Computed values

[detailed balance with unit sticking on rev-vdW-DF2] Al(CH₃CH(CH₂)CH₃)2I/Al-terminated D0₂₃-ZrAl₃(110) (remark: this method missed its lab check on binding energies; some starts fell apart, so it may be short-lived): log10 of the desorption rate constant in s⁻¹ at 200 °C = 2.0, log10 of the desorption rate constant in s⁻¹ at 300 °C = 4.9, log10 of the desorption rate constant in s⁻¹ at 400 °C = 6.9
[detailed balance with unit sticking on r²SCAN+rVV10//rev-vdW-DF2] Si-terminated HfSi(210) slab with SiBr₃Cl adsorbed (bulk axes b < c < a) (remark: the same calculation in rev-vdW-DF2 missed its lab check on binding energies): log10 of the desorption rate constant in s⁻¹ at 200 °C = 8.2, log10 of the desorption rate constant in s⁻¹ at 300 °C = 9.7, log10 of the desorption rate constant in s⁻¹ at 400 °C = 10.6
[detailed balance with unit sticking on r²SCAN+rVV10//rev-vdW-DF2] H2O adsorbed on Al/Cu-terminated θ-CuAl2(101) (remark: the same calculation in rev-vdW-DF2 missed its lab check on binding energies): log10 of the desorption rate constant in s⁻¹ at 200 °C = 9.0, log10 of the desorption rate constant in s⁻¹ at 300 °C = 10.0, log10 of the desorption rate constant in s⁻¹ at 400 °C = 10.8